Simulation summary

With BEEF-vdW, we obtain for FeCo4Ni7 [P-1] an electronic density of states near the Fermi level (within about 0.4 eV) of 1.079 states/eV per atom, a spin polarization near EF of -68.51 % and a max. atomic spin moment ms of 2.742 μB.